WC run on TaTiSi2(100) surface (No. 71), 8.9 Å film (remark: doubtful) finished: density of states within about 0.2 eV of the Fermi level = 0.719 states/eV per atom
r²SCAN run on AuCuSnBi (P3m1), (11-20) surface, 8.9 Å film finished: density of states within about 0.2 eV of the Fermi level = 0.417 states/eV per atom
GGA-PBE run on NbTiZr2N4(010) surface (No. 12), 7.9 Å film finished: density of states within about 0.2 eV of the Fermi level = 0.537 states/eV per atom
GGA-PBEsol run on SrPd2As2 (I4/mmm), (100) surface, 4.4 Å film (remark: doubtful) finished: density of states within about 0.2 eV of the Fermi level = 0.418 states/eV per atom
GGA-PBEsol run on CuAg2, thin film exposing the (0001) face, about 13 Å thick ({111} on the underlying cubic axes), with Mg for the outermost Ag finished: density of states within about 0.2 eV of the Fermi level = 0.372 states/eV per atom
GGA-PBEsol run on LaMnRuSi2 (I-4m2), (100) surface, 6.1 Å film finished: density of states within about 0.2 eV of the Fermi level = 0.624 states/eV per atom, spin polarisation near the Fermi level = -0.88 %, largest spin moment on one atom = 3.090 μB
GGA-PBEsol run on NiCoIrSi6 (No. 44) finished: density of states within about 0.2 eV of the Fermi level = 0.262 states/eV per atom
GGA-PBE run on CuZnS2 (P3m1) finished: density of states within about 0.2 eV of the Fermi level = 0.515 states/eV per atom, mean Fermi velocity = 3.623 10⁵ m/s
r²SCAN run on GaInNAs (No. 156) finished: density of states within about 0.2 eV of the Fermi level = 0.084 states/eV per atom
r²SCAN run on ZrHf3CN3(11-20) surface (No. 160), 8.1 Å film finished: density of states within about 0.2 eV of the Fermi level = 0.440 states/eV per atom
GGA-PBEsol run on C54-titanium disilicide(001) surface, 8.5 Å film finished: density of states within about 0.2 eV of the Fermi level = 0.731 states/eV per atom
GGA-PBEsol run on gamma-TiAl (P4/mmm) finished: density of states within about 0.2 eV of the Fermi level = 0.924 states/eV per atom, mean Fermi velocity = 3.628 10⁵ m/s
GGA-PBE run on palladium(001) surface (No. 225), 9.8 Å film finished: density of states within about 0.2 eV of the Fermi level = 2.180 states/eV per atom
vdW-DF-C09 run on Ti5ZrN6(100) surface (No. 12), 12.8 Å film finished: density of states within about 0.2 eV of the Fermi level = 0.411 states/eV per atom
GGA-PBEsol run on Pb7La3(010) surface (No. 65), 13.0 Å film (remark: doubtful) finished: density of states within about 0.2 eV of the Fermi level = 0.543 states/eV per atom
rSCAN run on La, (0001) film, about 9 Å thick (remark: doubtful: the average over energy may be far from the value at the Fermi level itself, and can even change the other way) finished: density of states within about 0.2 eV of the Fermi level = 2.193 states/eV per atom